crystal, symmetry, functional, wavelength of the reflectance dip [nm], reflectance at the dip minimum [%]
tetragonal CaMg₂In₄, I4/mmm, r2SCAN meta-GGA, 670, 68
cubic CoAlSi, F-43m, r2SCAN meta-GGA, 410, 23
C14 FeBe2, P63/mmc, r2SCAN meta-GGA, 490, 52
tetragonal ScZr₂Rh₉, P4/mmm, r2SCAN meta-GGA, 520, 48